First-principles data

Q: What does GGA-PBE give for Nb substituting for Zr (site 1 of 2) in HfZr3O8 in I-42m (1 in 6) (remark: doubtful)?
A: The maximum spin magnetic moment on a single atom is 0.454 μ_B.

Q: What does r²SCAN give for tetragonal Hf2 Nb1 O8 V1 in I4̄, No. 82?
A: The maximum spin magnetic moment on a single atom is 1.496 μ_B.

Q: What does GGA-PBEsol give for a (112̄0)-oriented surface of rhombohedral Cr1 Cu1 S2 in R3m, No. 160 (3.5-Å-thick slab)?
A: The maximum spin magnetic moment on a single atom is 2.828 μ_B.

Task: estimate the LDA result for a nanosheet of rhombohedral CrCl₃ (1-layer slab).
Answer: maximum spin magnetic moment on a single atom 2.876 μ_B

Q: What does GGA-PBEsol give for the (110) surface of FeNiB in Fmmm (5.3 Å film) (remark: doubtful)?
A: The maximum spin magnetic moment on a single atom is 2.625 μ_B.

Task: estimate the HSE06 result for tetragonal Co2 In1 N1 Ti1 in P4/mmm, No. 123.
Answer: maximum spin magnetic moment on a single atom 1.752 μ_B

Q: What does PBE+rVV10L give for a neutral vacant Te site (VTe) in rhombohedral Pb1 S1 Sn1 Te1 in R3m, No. 160 (28 atoms/cell)?
A: The maximum spin magnetic moment on a single atom is 0.000 μ_B.

Q: What does HSEsol give for Li2FeCl4 in Cmmm?
A: The maximum spin magnetic moment on a single atom is 3.581 μ_B.

Q: What does HSE06 give for a neutral W vacancy in a sheet of WSe2 (36-atom cell)?
A: The maximum spin magnetic moment on a single atom is 0.000 μ_B.

Task: estimate the r²SCAN result for a nanosheet of Br6 Na2 Re1.
Answer: maximum spin magnetic moment on a single atom 2.518 μ_B

Q: What does HSE06 give for monoclinic B4 Fe1 Ni3 in Pm, No. 6?
A: The maximum spin magnetic moment on a single atom is 2.241 μ_B.

Q: What does r²SCAN+D3(BJ) give for a (1 0 0)-oriented surface of orthorhombic Al1 Li2 O4 V1 in Pmmn, No. 59 (4.0-Å-thick slab)?
A: The maximum spin magnetic moment on a single atom is 1.445 μ_B.